DFT results

We ran DFT (r2SCAN) on amorphous oxide of indium and yttrium, metal atomic ratio 5:1 (remark: a learned potential made the glass; not checked against measurements) and found that its average In-O bond length is 2.185 Å, its average Y-O bond length is 2.367 Å, its average coordination number of In is 5.57, its average coordination number of Y is 6.80 and its average coordination number of O is 3.85.

We ran scalar-relativistic r²SCAN on an isolated Pd⁰–Os⁰ atom pair (lowest electronic state identified) and found that its energy of the highest occupied orbital at an internuclear distance of 1.5 Å is -4.09 eV, its energy of the highest occupied orbital at an internuclear distance of 1.6 Å is -4.57 eV, its energy of the highest occupied orbital at an internuclear distance of 1.8 Å is -4.55 eV, its energy of the highest occupied orbital at an internuclear distance of 2 Å is -4.15 eV and its energy of the highest occupied orbital at an internuclear distance of 2.2 Å is -4.15 eV.